{"compound": "ordered Sn0.25Ge0.375Si0.375", "space_group": "R3m, no. 160", "method": "revTPSS", "density of states within about 0.2 eV of the Fermi level [states/eV per atom]": 0.042}
{"compound": "Cs2SrSn2Se3S", "space_group": "Cm", "method": "DFT (PBEsol)", "shear modulus (Hill average) [GPa]": 10.97, "Young's modulus (Hill average) [GPa]": 28.34, "highest zone-centre vibration of the computed cell [cm⁻¹]": 228.2, "energy of mixing from Cs2SrSn2Se4 and Cs2SrSn2S4 in the C2/m structure [meV/atom]": 3.540, "Poisson's ratio (Hill average)": 0.291, "longitudinal speed of sound in a polycrystal [km/s]": 2.795}
{"compound": "BSe", "space_group": "R-3m", "system": "+1.6% biaxial strain in the (0001) plane", "method": "r²SCAN+D4", "energy relative to the unstrained cell [meV/atom]": 7.091, "mean in-plane stress, positive in tension [GPa]": 4.300}
{"compound": "Sr3AlIn2 intermetallic", "space_group": "P4/mmm, no. 123", "method": "r2SCAN meta-GGA", "energy of formation [eV/atom]": -0.40}